## γ-LiFeO2 [I41/amd]
r2SCAN+U results
crystallographic density Dx: 4.40 g/cm3
E_compound − E_competing phases: -60 meV per atom
experimental value: LiFeO2 (cubic, Fm-3m): density = 4.368 g/cm³ (single crystal)

## LiBe(BH4)H2 [Cc]
DFT-PBE results
crystallographic density Dx: 0.64 g/cm3
E_compound − E_competing phases: 55 meV per atom
cohesive energy: 2.99 eV atom⁻¹